{"compound": "orthorhombic Ni4Au", "space_group": "Immm", "method": "MACE-MPA-0 (machine-learned potential)", "enthalpy of formation [eV atom⁻¹]": 0.09}
{"compound": "monoclinic Hf3Zr3Pt4Ni2", "space_group": "Pm", "system": "superlattice period 1 + 1", "method": "PBEsol", "enthalpy of formation [eV atom⁻¹]": -0.89}
{"compound": "orthorhombic RhGe", "space_group": "Pnma", "method": "PBEsol+DMFT", "highest long-lived on-site d-electron moment in the paramagnetic (PM) phase [Bohr magnetons]": 0.037, "largest unscreened (instantaneous) d-shell local moment [Bohr magnetons]": 1.181, "effective mass enhancement": 1.074}
{"compound": "tetragonal Mn2B", "space_group": "I4/mcm", "method": "RPA@PBEsol", "remark": "doubtful: it includes the strain energy of another functional's geometry", "enthalpy of formation [eV atom⁻¹]": -0.38, "lab value": "formation enthalpy -91.6 kJ/mol (tetragonal, 298 K)"}
{"compound": "orthorhombic Nb2AgRuIr2Cu2", "space_group": "Pmmm", "system": "superlattice period 1 + 1", "method": "PBEsol", "mean atomic volume [A^3/atom]": 14.4}
{"compound": "HfTiW4N2", "space_group": "P21/m", "system": "2 + 2 superlattice", "method": "HSE06", "mean atomic volume [A^3/atom]": 13.3}
{"compound": "tetragonal MgTaPtAu", "space_group": "P4mm", "system": "superlattice period 3 + 3", "method": "r²SCAN", "theoretical electronic band gap [eV]": 0.00}
{"compound": "trigonal K6OSeS", "space_group": "P3m1", "system": "superlattice period 1 + 1", "method": "MACE-MPA-0 (machine-learned potential)", "enthalpy of formation [eV atom⁻¹]": -1.05}
{"compound": "rhombohedral Zr3Ta3Ir2", "space_group": "R32", "method": "WC", "remark": "doubtful: it includes the strain energy of another functional's geometry", "enthalpy of formation [eV atom⁻¹]": -0.41}
{"compound": "orthorhombic Co3Ru3Al5Ge", "space_group": "Cmm2", "system": "superlattice period 1 + 1", "method": "MACE-MPA-0 (machine-learned potential)", "mean atomic volume [A^3/atom]": 12.7}
{"compound": "tetragonal SrZn2Bi2", "space_group": "I4/mmm", "method": "HSE06", "remark": "doubtful: it includes the strain energy of another functional's geometry", "enthalpy of formation [eV atom⁻¹]": -0.34}
{"compound": "Mg4Ta2Pd3Pt3", "space_group": "P4/mmm", "system": "1 + 1 superlattice", "method": "WC", "theoretical electronic band gap [eV]": 0.00}
{"compound": "tetragonal YGaSiGe", "space_group": "P4/mmm", "system": "superlattice period 2 + 2", "method": "PBEsol", "density of states within about 0.4 eV of the Fermi energy [states/eV per atom]": 0.406}
{"compound": "tetragonal Hf2Ni8AgHg", "space_group": "P-4m2", "system": "superlattice period 1 + 1", "method": "SCAN", "theoretical electronic band gap [eV]": 0.00}
{"compound": "Co2AsTe2", "system": "two-dimensional crystal, two monolayers in the same orientation, tellurium above tellurium", "method": "r2SCAN+D3(BJ)", "cell length a [Å]": 3.588, "average nearest-neighbour interatomic distance [Å]": 2.451, "thickness between the outermost atoms [Å]": 14.70, "spacing d between monolayer centers in the bilayer [Å]": 9.383}
{"compound": "orthorhombic CaIrPtSiGe", "space_group": "Pmm2", "system": "superlattice period 1 + 1", "method": "HSE06", "theoretical electronic band gap [eV]": 0.00}